First-principles data

Q: What does r²SCAN + SOC give for electrons in α-Zn2V2O7 (C2/c)?
A: The largest ratio of power factor to scattering time at 300 K is 13 ×10¹⁰ W/(m K² s), the largest ratio of power factor to scattering time at 600 K is 18 ×10¹⁰ W/(m K² s) and the largest ratio of power factor to scattering time at 900 K is 19 ×10¹⁰ W/(m K² s).